Computed values

We ran SevenNet-0 (machine-learned potential) on B₇N₅P₂ (R3m) and found that its formation energy is -0.6 eV per atom.